Calculated properties

crystal & case & theory & remark & initial-state ΔBE(In 1s) vs. the In mean in the defect-free film [eV] & initial-state In 1s core-level binding energy shift relative to the same atom in the defect-free structure [eV] \\
\hline
underdense amorphous InGaZnO$_{4}$ of density 5.53 g/cm³ & In atom (bonded to 6 O; 3.49 Å from the defect) at an O vacancy (charge 0; the missing O was bonded to 2 In and 1 Ga; nearest metals In at 1.5 Å, Ga at 1.7 Å, In at 2.5 Å, Zn at 3.2 Å and In at 3.5 Å) & r²SCAN & not checked against measurements; a learned potential made the glass; with the core hole its sign may differ & -0.20 & -0.12 \\
amorphous indium-gallium oxide (1:1 In:Ga) & In atom (bonded to 5 O; 3.44 Å from the defect) at an O vacancy holding one H (charge -1; as H on metal; the missing O was bonded to 3 In; nearest metals In at 1.7 Å, In at 1.9 Å, In at 2.4 Å, Ga at 3.4 Å and In at 3.4 Å) & r²SCAN & not checked against measurements; a learned potential made the glass; metals trap two of the electrons, and in HSE06 such forms are almost never as stable as charge +1; without the cell's charged background, about 0.2 eV higher per unit of positive charge; with the core hole its sign may differ & 0.01 & -0.06 \\
amorphous indium-gallium oxide (3:1 In:Ga) & In atom (with a share of the trapped electrons; neighbours O at 2.10, 2.14, 2.19, 2.21 and 2.32 Å; nearest metal In at 3.00 Å; 2.23 Å from the defect) at an O vacancy (charge 0; the missing O was bonded to 3 In; nearest metals In at 1.8 Å, In at 2.2 Å, In at 2.3 Å, In at 2.8 Å and Ga at 3.8 Å) & r²SCAN & not checked against measurements; a learned potential made the glass; with the core hole its sign may differ & 0.27 & 0.40 \\
amorphous indium-zinc oxide (2:1 In:Zn) & In atom (bonded to 6 O; 3.29 Å from the defect) at interstitial H (charge -1; as H on metal; nearest metals Zn at 1.7 Å, In at 2.0 Å, Zn at 2.7 Å, In at 2.8 Å and In at 3.2 Å) & r²SCAN & not checked against measurements; a learned potential made the glass; usually not the lowest form at this charge; without the cell's charged background, about 0.2 eV higher per unit of positive charge; with the core hole its sign may differ & 0.15 & 0.09 \\
a-InGaZnO (In:Ga:Zn = 2:1:1) & In atom (bonded to 5 O; to 6 O without the defect; 2.39 Å from the defect) at an O vacancy (charge 0; the missing O was bonded to 2 In, 1 Ga and 1 Zn; nearest metals Zn at 1.4 Å, In at 2.3 Å, In at 2.4 Å, Ga at 2.4 Å and Zn at 3.5 Å) & r²SCAN & not checked against measurements; a learned potential made the glass; it may ionize in a larger cell; with the core hole its sign may differ & 0.14 & 0.42 \\
a-In$_{2}$O$_{3}$ & In atom (bonded to 6 O; 3.75 Å from the defect) at an O vacancy (charge 0; the missing O was bonded to 3 In; nearest metals In at 1.5 Å, In at 2.0 Å, In at 2.3 Å, In at 3.4 Å and In at 3.6 Å) & r²SCAN & not checked against measurements; a learned potential made the glass; it may ionize in a larger cell; with the core hole its sign may differ & -0.01 & 0.11 \\
a-InGaZnO (In:Ga:Zn = 4:2:3) & In atom (with a share of the trapped electrons; neighbours O at 2.09, 2.11, 2.16 and 2.30 Å; nearest metal In at 2.80 Å; 2.07 Å from the defect) at an O vacancy holding one H (charge -1; as H on metal; the missing O was bonded to 2 In and 1 Zn; nearest metals In at 1.7 Å, In at 2.1 Å, Zn at 2.1 Å, In at 3.4 Å and In at 3.5 Å) & r²SCAN & not checked against measurements; a learned potential made the glass; metals trap two of the electrons, and in HSE06 such forms are almost never as stable as charge +1; without the cell's charged background, about 0.2 eV higher per unit of positive charge; with the core hole its sign may differ & 0.12 & 0.31 \\